{"formula": "α-cristobalite SiO2(101) surface with 4.9 single silanol groups per nm²", "case": "band of the bend of OH bonded to Si (one mode per cell) at the reacting site before the step O-HfCl(OH)2* + H2O → O-Hf(OH)3* + HCl (earlier: HfCl4 binds at O-H and loses Cl as HCl, then H2O replaces the grafted group's Cl with OH, releasing HCl (twice)), 1.6 nm² cell", "xc": "DFT (PBEsol)", "remark": "not checked against measurements", "infrared intensity (per cell, field normal to the surface) [km/mol]": 25}